Calculated properties

compound; space group; system; theory; remark; result
α-cristobalite SiO₂(101) slab bearing 4.9 single silanols (≡Si-OH) per square nanometer of surface; -; "band of the O-H stretch of weakly hydrogen-bonded OH bonded to Si (the higher in wavenumber of 2 such; one mode per cell) at the reacting site before the step Hf-O-H* + AlMe3 → Hf-O-AlMe2* + CH4 (earlier: HfCl4 binds at O-H and loses Cl as HCl, then H2O replaces the grafted group's Cl with OH, releasing HCl (three times)), cell covering 1.6 square nanometres"; rev-vdW-DF2; such values missed their lab check in r2SCAN+rVV10; harmonic vibrational wavenumber ν̃ 3637 cm^-1
Si(100)-(2×1), with one H on each dimer atom; -; "band of the skeletal bend at CH bonded to two C and Ru (mixed with the skeletal bend at Ru bonded to five C and two Si; bend of CH bonded to two C and Ru; the higher in wavenumber of 2 such; one mode per cell) at the reacting site after the step Si-H* + Ru(EtCp)(dmpd) → Si-Ru(EtCp)* + Hdmpd (dmpd = 2,4-dimethylpentadienyl), 1.2 nm² cell"; GGA-PBEsol; the product may have lower forms; harmonic vibrational wavenumber ν̃ 800 cm^-1
hexagonal La2O3; P-3m1; Si on La's site next to a vacancy of O, charge +2, at a 6-fold site of O, C1 but nearly Cs symmetry, local vibrational mode: the highest of 4; r²SCAN; its lab check passed, but had no case like this; "ω_harm 856 cm^-1; harmonic LVM frequency ω with ³⁰Si instead of ²⁸Si as the defect Si atom 842 cm^-1"
amorphous HfO₂ with 6.7 OH/nm²; -; "band of the Hf-O stretch of OH bonded to two Hf (the higher in wavenumber of 2 such; 2 modes per cell) at the reacting site after the step O-HfCl3* + H2O → O-HfCl2(OH)* + HCl (earlier: HfCl4 binds at O-H and loses Cl as HCl), cell covering 1.2 square nanometres"; GGA-PBEsol; "such values missed their lab check in r2SCAN+rVV10; one small patch, and a learned potential made the glass; the product may have lower forms; less sure, as it couples to atoms that were held"; intensity-weighted centroid of the harmonic frequencies 517 cm^-1
cuprite Cu₂O; -; Cl_O-Hᵢ pair, charge -2, C1 symmetry, local vibrational mode: the 3rd highest of 3; r²SCAN; the structure may be metastable in r2SCAN; ω_harm 917 cm^-1
Ir(111) with no preadsorbed species; -; band of the Zn-C stretch of CH2 bonded to C and Zn (one mode per cell) at the reacting site before the step ZnEt* → Zn* + Et* (earlier: ZnEt2 dissociates at its bond to Et), cell covering 1.0 square nanometres; r²SCAN+rVV10; "such values missed their lab check in r2SCAN+rVV10; noisy force constants"; "harmonic vibrational wavenumber ν̃ 524 cm^-1; harmonic wavenumber with deuterium substituted for hydrogen 480 cm^-1"
(0001) face of beta-Si₃N₄ carrying 6.0 NH₂ sites and 6.0 NH sites per nm²; -; gain peak (mostly the N-H stretch of hydrogen-bonded NH2 bonded to Hf and Si) in the infrared difference spectrum (after less before, reacting groups only, field normal to the surface, 20 cm-1 line width) of the step N-HfCl2(NH2)* + NH3 → N-HfCl(NH2)2* + HCl (earlier: HfCl4 binds at N-H and loses Cl as HCl, then NH3 replaces the grafted group's Cl with NH2, releasing HCl), cell covering 1.5 square nanometres; r²SCAN+rVV10; "such values missed their lab check in r2SCAN+rVV10; the product may have lower forms"; harmonic vibrational wavenumber ν̃ 3171 cm^-1
molybdenite (MoS₂); P6₃/mmc; N_S-Ti_Mo pair, 2H polytype, at the measured lattice, charge -1, Cs symmetry, local vibrational mode: the 2nd highest of 5, mainly a stretch of Ti-N; HSE; -; ω_harm 582 cm^-1